Calculated properties

compound, symmetry, case, theory, remark, computed energy band gap [eV]
MnIr3, P4/mmm, +1.5% biaxial strain in the (110) plane, WC, not the ground state, 0.00